Computed values

| crystal | space group | system | functional | computed widest band gap in the vicinity of the Fermi level [eV] | computed highest occupied to lowest unoccupied eigenvalue gap [eV] |
|---|---|---|---|---|---|
| Ge₂Sb₄Se₃Te₅ | Cm | As at the Te position (site 5 of 5), site fraction 1/15 | hybrid DFT (HSE06) | 0.396 | 0.000 |